Calculated properties

LDA predicts that SnPt3S8 (tin platinum sulfide) (space group P-3m1, #164) has a conduction-band effective mass of 0.41 m₀.